DFT results

* 2H-aluminum nitride, Cd_{Al} center, energetically preferred configuration in each charge state: HSE (remark: not checked against measurements) P_min (q = +1, E_F at VBM), lowest principal value of the elastic dipole tensor P_ij (P > 0 for expansion) 8.2 eV, intermediate principal value of the elastic dipole tensor (positive = expansive) for charge state +1, Fermi level at the VBM 14.2 eV, largest principal elastic dipole component, q = +1, Fermi level referenced to and set at the VBM (positive sign for lattice dilation) 17.4 eV